Simulation summary

cyclo[CH(SiI$_3$)CHCHCHCH](ads) → Cp(ads) + SiI$_3$(ads) on the mixed Ru/Si-terminated (110) surface of CsCl-structured RuSi; harmonic transition-state theory on optB88-vdW//rev-vdW-DF2 (remark: the same calculation in rev-vdW-DF2 missed its lab check on barriers); decadic logarithm of the forward rate coefficient in s⁻¹ at 200 °C 6.6; decadic logarithm of the forward rate coefficient in s⁻¹ at 300 °C 7.9; decadic logarithm of the forward rate coefficient in s⁻¹ at 400 °C 8.8; log10(k$_{rev}$/s⁻¹) at 300 °C, per site at unit coverages -5.0; log10 of the fraction of gas-phase collisions with the surface that lead to reaction at 300 °C 0.0